Computed values

Hf(NEtMe)4 adsorbed on Si(110), with one H on each top Si atom, not dissociated, surface concentration 0.60E14 cm-2 | rev-vdW-DF2//r2SCAN+rVV10 (remark: not checked against measurements) | adsorbate binding energy Eb (more negative = stronger binding): -0.68 eV
1-dimethylamino-2-methyl-2-propanol adsorbed on α-cristobalite SiO2(101) with 4.9 single silanols per nm², not dissociated, surface concentration 0.61E14 cm-2 | rev-vdW-DF2//r2SCAN+rVV10 (remark: the same calculation in r2SCAN+rVV10 missed its lab check) | adsorbate binding energy Eb (more negative = stronger binding): -1.26 eV
atomic H adsorbed on fluorinated α-Al2O3(0001), with 15.3 bridging F per nm², θ = 0.73 nm⁻² | r2SCAN+rVV10 (remark: not checked against measurements) | adsorbate binding energy Eb (more negative = stronger binding): -0.04 eV | adsorption energy using one-half the total energy of free H2 as the zero: 2.29 eV